Computed values

| crystal | system | theory | remark | E(+1/0) − E_V, with E_V of Si₀.₇₅Ge₀.₂₅ [eV] |
|---|---|---|---|---|
| Si dangling bond with three Si back-bonds near the SiO₂/Si₀.₇₅Ge₀.₂₅(001) interface, the Si₀.₇₅Ge₀.₂₅ strained to Si | located in Si₀.₇₅Ge₀.₂₅, interface 2 at a distance of 0.8 Å | TASK | one site in one model; one charge is only metastable; the same calculation in HSE06 failed its lab check on Si and SiC | -0.58 |